w-AlN, point defect N<sub>i</sub>, total spin moment of 0 μB in the +3 charge state and 1 μB in the +2 charge state by HISS (remark: such values missed their lab check) => vertical emission energy if radiative (electron capture at charge +3) 4.29 eV, vertical photoionization energy (hole release from charge +3) 2.32 eV
hexagonal La2O3 (P-3m1), Bi on La's site, net spin 1 μB at charge -1 and 0 μB at charge -2 by HSE06 hybrid DFT (remark: one charge is never the lowest (negative U); the same atoms are lower as another defect; the host also self-traps holes; such energies were too low in their lab check) => vertical emission energy if radiative (hole capture at charge -2) 2.56 eV, vertical photoionization energy (hole release from charge -1) 4.89 eV
alpha-quartz SiO<sub>2</sub> (P3<sub>2</sub>21, No. 154), point defect Ag<sub>Si</sub>, spin magnetic moments of 1 and 0 μB in charge states -2 and -3, respectively, metastable in charge state -2 by HSE06 hybrid DFT (remark: an unsure charge correction; such energies were too low in their lab check) => vertical emission energy if radiative (electron capture at charge -2) 0.48 eV, vertical photoionization energy (electron release from charge -3) 3.42 eV, vertical emission energy if radiative (hole capture at charge -3) 4.40 eV, vertical photoionization energy (hole release from charge -2) 7.34 eV
sapphire (Al<sub>2</sub>O<sub>3</sub>), Vac<sub>O</sub>-Vac<sub>O</sub> associate, total spin moment of 0 μB in the +2 charge state and 1 μB in the +1 charge state by DD-r²SCAN (remark: such values missed their lab check) => vertical emission energy if radiative (electron capture at charge +2) 4.14 eV, vertical photoionization energy (electron release from charge +1) 6.50 eV, vertical emission energy if radiative (hole capture at charge +1) 3.65 eV, vertical photoionization energy (hole release from charge +2) 6.01 eV
beta-Ga2O3 (C2/m), Ca on Ga's site next to a vacancy of Ga, on the Ga site with 4 O neighbours at a mean 1.84 Å and the Ga site with 6 O neighbours at a mean 2.00 Å, net spin 1 μB at charge +1 and 2 μB at charge 0 by HISS (remark: the same atoms are lower as another defect; the spin is unsure; may be a broken-symmetry spin state; the host also self-traps holes; such values missed their lab check) => vertical emission energy if radiative (hole capture at charge 0) 0.28 eV, vertical photoionization energy (hole release from charge +1) 3.21 eV
wurtzite GaN, S<sub>N</sub>-Li<sub>Ga</sub> associate, total spin moment of 1 μB in the 0 charge state and 0 μB in the -1 charge state by DD-r²SCAN (remark: such values missed their lab check) => vertical emission energy if radiative (electron capture at charge 0) 1.84 eV, vertical photoionization energy (electron release from charge -1) 3.23 eV, vertical emission energy if radiative (hole capture at charge -1) 0.46 eV, vertical photoionization energy (hole release from charge 0) 1.85 eV